Computed values

At the LDA against the same mixture level, orthorhombic V3AsN (Cmcm, orthorhombic) (compare: mixture) shows a formation energy with respect to competing phases (LDA) of 16 meV atom⁻¹.